According to DFT (PBE), GaAlSb2 (11-20) [R3m] (thickness t = 4.3 Å) has an electron affinity (EA) of 3.67 eV.